Simulation summary

At the r²SCAN level, an O atom (neighbours Ga at 1.85 Å (which has 4 O), Zn at 2.06 Å (5 O), In at 2.18 Å (5 O); 1.74 Å from the defect) at an O vacancy (charge +2; the missing O was bonded to 2 In and 2 Zn; nearest metals In at 2.0 Å, Zn at 2.5 Å, In at 2.6 Å, Zn at 3.1 Å and Zn at 3.3 Å) in low-density a-InGaZnO<sub>4</sub> (ρ = 5.53 g/cm³) (remark: such values missed their lab check; a learned potential made the glass; includes a lasting rearrangement of the glass) shows a nuclear quadrupole coupling constant C_Q of ¹⁷O of -4.16 MHz and an asymmetry parameter η of the electric field gradient tensor of 0.55.